[PBEsol on HSE06 geometries] cubic In2O3, N–vacancy defect pair (N(O)–V(In)), charge 0, spin 1, on the In site with 6 O at a mean 2.19 Å, about C1 symmetry, nucleus: In with 5 O at 2.12 to 2.16 Å, 3.42 Å from the atom with the most spin (remark: the isotropic part lacks core polarization): isotropic hyperfine coupling constant a_iso for ¹¹⁵In = 48.1 MHz, axial component of the ¹¹⁵In hyperfine tensor, (A∥ − a_iso)/2 = 4.04 MHz
[PBEsol on HSE06 geometries] InP, In-on-P antisite defect (In(P)), charge +1, spin 3/2, about Td symmetry, nucleus: In with 4 P at 2.55 to 2.57 Å, 6.49 Å from the atom with the most spin, mean of 12 alike (remark: the isotropic part lacks core polarization): isotropic hyperfine coupling constant a_iso for ¹¹⁵In = 22.5 MHz, axial component of the ¹¹⁵In hyperfine tensor, (A∥ − a_iso)/2 = 2.45 MHz